First-principles data

## Hg2Cd3Se2Te3 in Cm
DFT (PBEsol) results
remark: doubtful: it relaxed to a cell whose proportions differ from the given one's by over 8%
calculated bandgap: 0.00 eV

## ScGeTe4 in Cmc21
r2SCAN+rVV10 results
cell parameter a: 3.952 angstrom
unit-cell edge length b: 16.07 angstrom
lattice constant c: 11.26 angstrom
calculated density: 5.832 g cm⁻³
mean nearest-neighbour distance: 2.738 angstrom
shortest center-to-vertex distance in the Sc coordination polyhedron: 2.945 angstrom